DFT results

TaB$_{2}$ (space group No. 191), Y diffusing by the vacancy mechanism, substitutional on the Ta site, paired with V_Ta | PBEsol on r²SCAN geometries (remark: not checked against measurements; activation energies built on it missed their lab check) | migration barrier within the (001) plane 6.55 eV | upper bound on the barrier to 3D long-range migration, E$_{m}$ 10.41 eV | E$_{saddle}$,max (solute hops) − E$_{min}$ (solute–vacancy pair) 5.88 eV